First-principles data

According to r²SCAN, the gadolinium titanium oxide GdTiO3 (space group P6_3/mmc) has an average DOS within approximately ±0.2 eV of the Fermi level of 0.528 states/eV per atom, a degree of spin polarisation around EF of 42.77 % and a highest spin magnetic moment among all atomic sites of 6.738 Bohr magnetons. At the TPSS level, NbPtS2Se2 (space group Pm) (at 1 GPa) shows an average DOS within approximately ±0.2 eV of the Fermi level of 0.499 states/eV per atom. At the r²SCAN level, ZrIrCo4 intermetallic (space group F-43m) (+1.5% uniaxial strain along [001]) shows an average DOS within approximately ±0.2 eV of the Fermi level of 0.839 states/eV per atom, a degree of spin polarisation around EF of -44.89 %, a highest spin magnetic moment among all atomic sites of 1.873 Bohr magnetons, an orbital moment m_orb of the most strongly magnetic element of 0.069 Bohr magnetons, an energy relative to the unstrained structure of 1.986 meV atom⁻¹ and a uniaxial tensile stress (negative in compression) of 3.032 GPa. According to r²SCAN, the titanium vanadium nitride TiVN2 (space group R-3m) (+2.4% uniaxial strain along [11-20], other dimensions held) has an average DOS within approximately ±0.2 eV of the Fermi level of 0.555 states/eV per atom, a ⟨vF⟩ of 4.458 10⁵ m/s, an energy relative to the unstrained structure of 8.938 meV atom⁻¹ and a uniaxial tensile stress (negative in compression) of 12.61 GPa. According to r²SCAN, the iron aluminum boride FeAl2B2 (space group P4/mbm) has an average DOS within approximately ±0.2 eV of the Fermi level of 0.307 states/eV per atom, a degree of spin polarisation around EF of 28.96 %, a Hill shear modulus of 137.9 GPa, a Young's modulus (Voigt–Reuss–Hill average) of 337.6 GPa, a c11 of 467.0 GPa and a c12 of 101.6 GPa. At the MS-B86bl level, the lead bismuth oxide Pb5Bi2O2 (space group P4/mmm) (on the lattice of Ba5Bi2O2) (remark: doubtful) shows an average DOS within approximately ±0.2 eV of the Fermi level of 0.153 states/eV per atom. According to PBEsol, Nb2W3Pt (space group Cmmm) has an average DOS within approximately ±0.2 eV of the Fermi level of 0.994 states/eV per atom. According to PBEsol, C40 niobium disilicide (space group P6_222) has an average DOS within approximately ±0.2 eV of the Fermi level of 0.391 states/eV per atom. According to LDA, Ni2Cu3Pt3Al2 intermetallic (space group Pm) (on the lattice of Ni2Cu3Ag3Al2) has an average DOS within approximately ±0.2 eV of the Fermi level of 0.850 states/eV per atom, a degree of spin polarisation around EF of -34.53 % and a highest spin magnetic moment among all atomic sites of 0.401 Bohr magnetons. At the revTPSS level, LaCo2SiN (space group Cmcm) shows an average DOS within approximately ±0.2 eV of the Fermi level of 1.016 states/eV per atom. At the TPSS level, TlBi2 intermetallic (space group P6/mmm) shows an average DOS within approximately ±0.2 eV of the Fermi level of 0.474 states/eV per atom and a ⟨vF⟩ of 10.58 10⁵ m/s. At the WC level, CoGeSi (space group P6_3/mmc) shows an average DOS within approximately ±0.2 eV of the Fermi level of 0.582 states/eV per atom.